Calculated properties

r2SCAN run on intermetallic Sc₂NiZn [P4/mmm] finished: elastic constant (C11) = 153 GPa, elastic constant (C12) = 70.4 GPa, elastic constant (C13) = 71.5 GPa, elastic constant (C33) = 137 GPa, elastic constant (C44) = 56.0 GPa, elastic constant (C66) = 56.8 GPa
r2SCAN run on intermetallic Ca₄RhCu [C2/c] finished: elastic constant (C44) = 12.2 GPa, elastic constant (C55) = 16.4 GPa, elastic constant (C66) = 6.2 GPa, elastic constant (C15) = 3.5 GPa, elastic constant (C25) = 2.7 GPa, elastic constant (C35) = -3.8 GPa
r2SCAN+U run on strontium calcium iron oxide (SrCaFeO₄) [I4mm] finished: elastic constant (C11) = 229 GPa, elastic constant (C12) = 70.4 GPa, elastic constant (C13) = 91.6 GPa, elastic constant (C33) = 242 GPa, elastic constant (C44) = 69.8 GPa, elastic constant (C66) = 80.1 GPa
r2SCAN run on Ni₄As₃Se₅ [R3] finished: elastic constant (C15) = 2.0 GPa
r2SCAN+rVV10 run on C6H11ClNO2Rh [P-1] finished: elastic constant (C45) = 1.3 GPa, elastic constant (C46) = 0.9 GPa, elastic constant (C56) = 0.2 GPa
r2SCAN run on rubidium zinc hydride (Rb₂ZnH₄) [Pnma] finished: elastic constant (C11) = 27.8 GPa, elastic constant (C12) = 10.0 GPa, elastic constant (C13) = 11.2 GPa, elastic constant (C22) = 33.9 GPa, elastic constant (C23) = 9.0 GPa, elastic constant (C33) = 31.5 GPa
r2SCAN+rVV10 run on barium gadolinium cadmium sulfide (Ba₄Gd₂Cd₃S₁₀) [Cmc2₁] finished: elastic constant (C11) = 105 GPa, elastic constant (C12) = 32.4 GPa, elastic constant (C13) = 38.8 GPa, elastic constant (C22) = 70.8 GPa, elastic constant (C23) = 39.7 GPa, elastic constant (C33) = 74.5 GPa
r2SCAN run on intermetallic V₅W₂Mo₅ [C2/m] finished: elastic constant (C46) = 1.1 GPa
r2SCAN run on FeNi6Pd2 [C2/m] finished: elastic constant (C44) = 121 GPa, elastic constant (C55) = 114 GPa, elastic constant (C66) = 121 GPa, elastic constant (C15) = -4.9 GPa, elastic constant (C25) = 3.6 GPa, elastic constant (C35) = -1.7 GPa
r2SCAN run on ordered Ba₀.₃Ca₀.₇ [C2/m] finished: elastic constant (C46) = 2.2 GPa
r2SCAN run on intermetallic Ba₇PdAg₄ [Cm] finished: elastic constant (C11) = 28.0 GPa, elastic constant (C12) = 15.9 GPa, elastic constant (C13) = 12.4 GPa, elastic constant (C22) = 29.5 GPa, elastic constant (C23) = 12.1 GPa, elastic constant (C33) = 27.0 GPa
r2SCAN run on lithium lanthanum gold oxide (LiLa₄AuO₈) [Cmmm] finished: elastic constant (C11) = 271 GPa, elastic constant (C12) = 62.4 GPa, elastic constant (C13) = 62.4 GPa, elastic constant (C22) = 209 GPa, elastic constant (C23) = 62.6 GPa, elastic constant (C33) = 270 GPa